First-principles data

compound, symmetry, theory, E_form [eV atom⁻¹]
Au3BiSr4, I4/mmm, r2SCAN meta-GGA, -0.84
N4Na2PuU, P2/m, r2SCAN meta-GGA, -1.17
AlB, R3m, r2SCAN meta-GGA, 0.05
Ca3In7Ni2, Cmmm, r2SCAN meta-GGA, -0.41
Co2In2PtSc5, P4/mbm, r2SCAN meta-GGA, -0.53
BaPd2In2Ga, P4/mmm, r2SCAN meta-GGA, -0.58
CuTe2Y, P-421m, r2SCAN+rVV10, -0.97
Al4CoIrNi2, R-3m, r2SCAN meta-GGA, -0.71